Q: What does r2SCAN give for KSrPdH4 (I4mm)?
A: The total magnetic moment per atom is 0.0 μB/atom.

Task: estimate the r2SCAN result for LiSrFe4Si4 (P4/mmm).
Answer: total magnetic moment per atom 0.7 μB/atom

Q: What does r2SCAN give for Zr4CuSi (I422)?
A: The total magnetic moment per atom is 0.0 μB/atom.

Task: estimate the r²SCAN+rVV10 result for KCu4S3 (Cmcm).
Answer: total magnetic moment per atom 0.0 μB/atom

Q: What does r²SCAN+rVV10 give for YHgBi (P4/nmm)?
A: The total magnetic moment per atom is 0.0 μB/atom.

Task: estimate the r2SCAN result for Na3Ti2O2(PO4)2F (Fmm2).
Answer: total magnetic moment per atom 0.0 μB/atom

Q: What does r²SCAN+rVV10 give for CsRb2K2F5 (Immm)?
A: The total magnetic moment per atom is 0.0 μB/atom.

Task: estimate the r2SCAN result for Li2IrC (Immm).
Answer: total magnetic moment per atom 0.0 μB/atom

Q: What does r2SCAN give for BiNbO4 (P2/c)?
A: The total magnetic moment per atom is 0.0 μB/atom.

Task: estimate the r²SCAN+rVV10 result for BiPdTe (P-3m1).
Answer: total magnetic moment per atom 0.0 μB/atom

Q: What does r²SCAN+rVV10 give for In2GaPS2 (P3m1)?
A: The total magnetic moment per atom is 0.0 μB/atom.

Task: estimate the r2SCAN result for Li3PO2S2 (Pca21).
Answer: total magnetic moment per atom 0.0 μB/atom

Task: estimate the r²SCAN+D4 result for (NO2)BrF6 (C2/m).
Answer: total magnetic moment per atom 0.0 μB/atom

Task: estimate the r2SCAN result for Mg6IrGe2H6 (P-3m1).
Answer: total magnetic moment per atom 0.0 μB/atom

Task: estimate the r2SCAN result for SrCeN2 (R-3m).
Answer: total magnetic moment per atom 0.0 μB/atom

Task: estimate the r²SCAN+D4 result for CdBrF (R-3m).
Answer: total magnetic moment per atom 0.0 μB/atom